First-principles data

When hexagonal CoSc2SiN4 (P-6m2, No. 187) is calculated with PW91, the DOS within ~0.2 eV of EF is 0.769 states/eV per atom, the spin polarization ratio near the Fermi energy is -15.19 % and the max. atomic spin moment ms is 1.195 Bohr magnetons.
When BiSbSe4 (Cmmm) is calculated with GGA-PBEsol, the DOS within ~0.2 eV of EF is 0.749 states/eV per atom.
When 1T-TiSe2 (P-3m1) (-3.6% biaxial strain in the (0001) plane) is calculated with r2SCAN+rVV10, the DOS within ~0.2 eV of EF is 0.257 states/eV per atom, the ⟨vF⟩ is 4.439 10⁵ m/s, the strain energy per atom is 29.21 meV per atom and the average in-plane stress (σxx + σyy)/2 (tensile > 0) is -5.677 GPa.
When Ag3As (P63/mmc) is calculated with rSCAN, the DOS within ~0.2 eV of EF is 0.172 states/eV per atom.
When MnP-type PtSi is calculated with r²SCAN, the DOS within ~0.2 eV of EF is 0.218 states/eV per atom.
We ran rSCAN on hexagonal InBN2 (P-6m2, No. 187) and found that its DOS within ~0.2 eV of EF is 0.114 states/eV per atom.
When rhombohedral TiScC2 (R-3m, No. 166) (+1% [0001] uniaxial strain) is calculated with GGA-PBE, the DOS within ~0.2 eV of EF is 0.445 states/eV per atom, the ⟨vF⟩ is 5.492 10⁵ m/s, the strain energy per atom is 0.902 meV per atom and the σ_uniaxial (tensile > 0) is 2.704 GPa.
When γ-SnCu3 (Fm-3m, No. 225) is calculated with r2SCAN+D3(BJ), the DOS within ~0.2 eV of EF is 0.198 states/eV per atom, the ⟨vF⟩ is 13.07 10⁵ m/s and the energy relative to the Pmmn phase is 56.67 meV per atom.
When hexagonal VHf7 (P-6m2, No. 187) is calculated with r²SCAN (remark: doubtful), the DOS within ~0.2 eV of EF is 1.096 states/eV per atom.
We ran GGA-PBEsol on a sheet of Pt2OTe and found that its DOS within ~0.2 eV of EF is 0.807 states/eV per atom.
When body-centered cubic Mg is calculated with GGA-PBEsol, the DOS within ~0.2 eV of EF is 0.436 states/eV per atom and the ⟨vF⟩ is 11.38 10⁵ m/s.
When CoPdNi (P3m1) (+3% biaxial strain in the (11-20) plane, other dimensions held) is calculated with GGA-PBEsol, the DOS within ~0.2 eV of EF is 1.288 states/eV per atom, the ⟨vF⟩ is 2.913 10⁵ m/s, the spin polarization ratio near the Fermi energy is -71.45 %, the max. atomic spin moment ms is 1.861 Bohr magnetons, the strain energy per atom is 30.38 meV per atom and the average in-plane stress (σxx + σyy)/2 (tensile > 0) is 12.61 GPa.
We ran GGA-PBEsol on orthorhombic PtCo3Fe2 (Cmmm, No. 65) (ε_biax = +0.8% in the (100) plane) and found that its DOS within ~0.2 eV of EF is 0.876 states/eV per atom, its spin polarization ratio near the Fermi energy is -64.67 %, its max. atomic spin moment ms is 2.734 Bohr magnetons, its strain energy per atom is 1.985 meV per atom and its average in-plane stress (σxx + σyy)/2 (tensile > 0) is 3.442 GPa.
We ran GGA-PBE on LiMo3O4 (Cmmm) (at 20 GPa) and found that its DOS within ~0.2 eV of EF is 0.431 states/eV per atom.
When TiSSe (P3m1) is calculated with PW91, the DOS within ~0.2 eV of EF is 0.248 states/eV per atom and the ⟨vF⟩ is 3.641 10⁵ m/s.
When tetragonal SnZnMn6C2 (P4/mmm, No. 123) is calculated with PW91, the DOS within ~0.2 eV of EF is 0.818 states/eV per atom, the spin polarization ratio near the Fermi energy is -37.50 % and the max. atomic spin moment ms is 1.667 Bohr magnetons.
When C54 TiSi2 (+1.2% [100] uniaxial strain) is calculated with LDA, the DOS within ~0.2 eV of EF is 0.357 states/eV per atom, the strain energy per atom is 1.704 meV per atom and the σ_uniaxial (tensile > 0) is 3.776 GPa.
When rhombohedral Ti2O3 (R-3c, No. 167) (using the Fe2O3 cell parameters) is calculated with GGA-PBE (remark: doubtful), the DOS within ~0.2 eV of EF is 0.318 states/eV per atom.
We ran LDA on MoCoNiSi6 (I4mm) (-1.5% biaxial strain in the (001) plane) and found that its DOS within ~0.2 eV of EF is 0.328 states/eV per atom.
When cubic GaCuCs2Cl6 (Fm-3m, No. 225) is calculated with SCAN (remark: doubtful), the DOS within ~0.2 eV of EF is 0.070 states/eV per atom.
We ran GGA-PBE on monoclinic W3NbCN3 (Cm, No. 8) (ε_biax = +3% in the (001) plane) and found that its DOS within ~0.2 eV of EF is 0.396 states/eV per atom, its strain energy per atom is 43.53 meV per atom and its average in-plane stress (σxx + σyy)/2 (tensile > 0) is 21.66 GPa.
When rhombohedral V2Ti3CN4 (R-3m, No. 166) is calculated with r²SCAN, the DOS within ~0.2 eV of EF is 0.466 states/eV per atom.
We ran GGA-PBE on monoclinic Ni3PtSi4 (Pm, No. 6) and found that its DOS within ~0.2 eV of EF is 0.278 states/eV per atom.
When hexagonal MnTe (P63/mmc, No. 194) (ε_biax = +0.5% in the (11-20) plane) is calculated with GGA-PBEsol (remark: doubtful), the DOS within ~0.2 eV of EF is 0.387 states/eV per atom.
When 1T-TiLiSe2 is calculated with LDA, the DOS within ~0.2 eV of EF is 0.548 states/eV per atom and the ⟨vF⟩ is 3.586 10⁵ m/s.
We ran GGA-PBE on ZrMoN2 (P-6m2) and found that its DOS within ~0.2 eV of EF is 0.522 states/eV per atom and its ⟨vF⟩ is 2.465 10⁵ m/s.
We ran r2SCAN+rVV10 on TaVN2 (P4/mmm) and found that its DOS within ~0.2 eV of EF is 0.701 states/eV per atom and its ⟨vF⟩ is 4.860 10⁵ m/s.
We ran GGA-PBE on hexagonal Ru2La2I (P63/mmc, No. 194) and found that its DOS within ~0.2 eV of EF is 1.031 states/eV per atom.
We ran GGA-PBE on bcc Ag (remark: doubtful) and found that its DOS within ~0.2 eV of EF is 0.288 states/eV per atom.
We ran GGA-PBE on rhombohedral BiCd2Br (R-3m, No. 166) (P = 2 GPa) and found that its DOS within ~0.2 eV of EF is 0.327 states/eV per atom and its ⟨vF⟩ is 7.360 10⁵ m/s.
We ran LDA on rhombohedral PbGe3 (R3m, No. 160) and found that its DOS within ~0.2 eV of EF is 0.151 states/eV per atom and its ⟨vF⟩ is 6.393 10⁵ m/s.
We ran GGA-PBEsol on GeSc2Se2Te2 (R3m) and found that its DOS within ~0.2 eV of EF is 0.765 states/eV per atom.